Simulation summary

At the DFT-r2SCAN level, tetragonal AgCu2Sc2 [No. 139] shows a mean density of states in a window of roughly ±0.2 eV centred on EF of 0.523 states/eV per atom.